DFT results

Task: estimate the vdW-DF2 result for Cu2ZnTiTe4 (Aem2).
Answer: N(E) within ~0.4 eV of EF 0.567 states/eV per atom, degree of spin polarisation around EF 14.09 % and largest local spin magnetic moment μ_spin 0.175 Bohr magnetons

Task: estimate the optB88-vdW result for Ru2CuAl6 (C2/m) (C2/m order).
Answer: N(E) within ~0.4 eV of EF 0.463 states/eV per atom